Computed values

formula, symmetry, system, theory, remark, result
"bare NiSi(010), in the setting Pnma, whose b is the shortest axis", -, "surface Ni atom (bonded to H and 5 Si, and to Si of the adsorbate; 0.1 Å above the adsorbate-free surface's top heavy atom) beside intact adsorbed SiH2(NHtBu)2, coverage 0.44 per nm²", RPBE ΔSCF on r2SCAN+rVV10 geometries, "its lab check passed, but had no case like this; the thin slab distorts; the surface is metastable, as it has a lower form; its calibration, in a metal, may not carry over", "core-level Ni 2p3/2 binding energy (from the Fermi level, calibrated to one measured line) 853.43 eV"
"PtSSe-on-SnS2 bilayer, AbC AbC stacked, with the PtSSe layer ordered Se-Pt-S upward", -, "bottom-up stacking notation, uppercase anions, strained into a commensurate 1×1 cell", optB86b-vdW, not checked against measurements, valence band maximum relative to the vacuum above -6.500 eV; conduction band minimum relative to the vacuum above -6.093 eV
amorphous SiO2 with 4.1 OH per nm², -, "band of the O-C stretch of CH2 bonded to C and O (mixed with the C-C stretch of CH3 bonded to C; one mode per cell) at the reacting site after the step O-H* + SiMe3(OEt) → O-SiMe2(OEt)* + CH4, 1.5 nm² cell", GGA-PBEsol, "not checked against measurements; one small patch, and a learned potential made the glass; the product may have lower forms; rough, from few k-points", "infrared intensity (per cell, summed over both in-plane directions) 320 km/mol"
wurtzite BeO, "P63mc, hexagonal", rhodium incorporated on the beryllium sublattice (RhBe), r²SCAN, -, "distance from the Rh atom to its nearest neighbour, O (charge -3) 2.03 Å; displacement of the Rh atom from the lattice site (charge -3) 0.36 Å"
elementary step CH3C(O)2CHC(CH3)O* + * → CH3C(CH)O* + CH3C(O)O* on Pt(111), -, -, rev-vdW-DF2, not checked against measurements, reaction energy (each species adsorbed separately) -1.48 eV
amorphous phase of In-Ga-Zn-O with 4:1:1 cation stoichiometry, -, "Ga atom (bonded to 4 O; 2.56 Å from the defect) at an O vacancy (charge 0; the missing O was bonded to 2 In and 1 Ga; nearest metals In at 1.3 Å, In at 1.9 Å, Ga at 2.6 Å, Zn at 3.1 Å and In at 3.9 Å)", r²SCAN, such values missed their lab check; a learned potential made the glass, quadrupole coupling C_Q of ⁷¹Ga 28.2 MHz; field-gradient asymmetry η 0.52
clean α-Al2O3(1-102), -, "surface O atom (bonded to H and 3 Al; donating an H bond to S; 0.1 Å above the adsorbate-free surface's top heavy atom) beside reacted H2S (split into SH (on Al) and H (on O)), at a coverage of 0.82/nm²", r2SCAN on r2SCAN+rVV10 geometries, other products may be lower, "Bader charge of O (ground state) -1.55 e; Bader charge of O (with the core hole, counting its charge) -0.96 e"
the reaction Cu(hfac)(vtms)(g) + 1/2 SiH4(g) → Cu(s) + 1/2 SiH3OC(CF3)(CHC(CF3)(O))(g) + 1/2 Hhfac(g) + vtms(g), -, "Hhfac: hexafluoroacetylacetone (enol), hfac: hexafluoroacetylacetonate, vtms: vinyltrimethylsilane, SiC5H12", rev-vdW-DF2, "this method missed its lab check, putting depositions too far uphill", electronic reaction energy -0.15 eV; reaction free energy with each gas at 1 bar (200 °C) -0.67 eV; reaction free energy with each gas at 1 bar (300 °C) -0.78 eV; reaction free energy with each gas at 1 bar (400 °C) -0.89 eV
HfO2/SiO2 bilayer on (001) silicon, -, Hf atom (bonded to 6 O at 1.92 to 2.24 Å; 2.4 Å from the defect's centre; 2.3 Å into the amorphous HfO2 from the SiO2/HfO2 interface nearest the channel's upper face) at an O vacancy (charge +2; 1.1 Å into the amorphous HfO2 from the SiO2/HfO2 interface nearest the channel's upper face) in a stack, HSE, one small model of the interface; includes a wider rearrangement of the stack, intrinsic-atomic-orbital (IAO) charge of Hf (ground state) 1.53 e
wurtzite Al0.75Sc0.25N with 8.33% Ca and 8.33% Ti on the cation sublattice, -, "fully relaxed, one Al28Sc12Ti4Ca4N48 SQS, uniform switching through the layered hexagonal (P6_3/mmc) structure", GGA-PBEsol, not checked against measurements, "switching barrier 55.8 meV per formula unit; energy of the reversed state relative to the start, with the dopants left in place 17.2 meV per formula unit; spontaneous polarization (half the charge switched along c) 104.1 μC/cm²"
atomic H on the Pd(111) surface, -, "the most weakly bound atom of an adsorbed layer of 15.1 H atoms/nm² (9 per cell), with the others left on the surface, most stable site", rev-vdW-DF2, -, height of H above the clean surface's top atoms 0.93 Å; distance from H to the nearest Pd 1.81 Å; distance from H to the nearest other H of the layer 2.76 Å; Bader charge of H -0.05 e
bare GaAs(110), -, "surface Ga atom (bonded to 3 As, and to N of the adsorbate; 0.2 Å below the adsorbate-free surface's top heavy atom) beside the adsorbed product of the step N2H4 → NHNH2* + H* (N2H4 dissociates at a bond to H), coverage 0.74 per nm²", PBEsol ΔSCF on r2SCAN+rVV10 geometries, "its lab check passed, but had no case like this; its calibration, in a metal, may not carry over; the product may have lower forms", "core-level Ga 2p3/2 binding energy (from the vacuum level of the adsorbate-free surface, calibrated to one measured line) 1121.61 eV"
H-covered GaN(0001) surface, -, "reaction SiH2Cl2(g) + H* → SiH2Cl* + HCl(g) (exchange with a surface group; the molecule's Cl atom bonds to the surface group's H atom, and the rest of the molecule stays on the surface) at a surface Ga atom, θ_H = 0.75 ML, cell area 1.05 nm²", RPBE//r2SCAN+rVV10, not checked against measurements, "adsorption energy before reaction (negative if bound) 0.11 eV; reaction energy (from the separated reactants to the separated products) 1.00 eV; reaction energy (from the separated reactants to the adsorbed products, before desorption) 0.82 eV; desorption energy of the gaseous product 0.18 eV"
HCOOH(ads) → COOH(ads) + H(ads) on acetylacetonate-covered Ru(10-15) (1.8 ligands/nm²), -, "1.69 nm² cell, acac: acetylacetonate", rev-vdW-DF2, this method missed its lab check on clean surfaces' barriers; any barrier to entering the layer is left out; the saddle is mainly another motion than the bond's breaking, energy of the transition state relative to the gas-phase reactant -1.34 eV
"perovskite BaTiO3:La,Al (3 La_Ba + 3 Al_Ti per 8 f.u.)", -, "one quasi-random cell, stress-free, space group Cm, pseudocubic axes a ≤ b ≤ c, single domain at 0 K and fixed strain", GGA-PBEsol, "the same calculation in r2SCAN+rVV10 missed its lab check; a very soft mode makes the permittivity uncertain along one axis; functionals disagree over twofold along one direction; the cell is polar, so this may be a frozen ferroelectric's response", lowest principal static permittivity 68.2; middle principal static permittivity 302; highest principal static permittivity 451
wet-etch intermediate for breaking the Ti-N bond of Ti(OH)3-NH2 (cluster model for the oxidised surface of Ti nitride) with aqueous HCl, -, "3 further explicit waters, etchant at 1 mol/L, its parts already together, a path on which the metal first binds the new group; at this point: with the bond whole and a new group other than water on the metal", ωB97M-V/SMD//B3LYP-D4, -, Ti-N Wiberg bond order (bond to the leaving group) 0.39; intrinsic atomic orbital charge on the central Ti 1.31 e; intrinsic atomic orbital charge on the leaving N -0.78 e; Ti-Cl Wiberg bond order (new bond) 0.53